Simulation summary

[DFT-r2SCAN] Ti12SnPb3 in Imm2: V/N = 18.2 Å³/atom
[DFT-PBEsol] ordered Ga0.75Al0.25P0.25As0.75 in Pmm2: V/N = 22.1 Å³/atom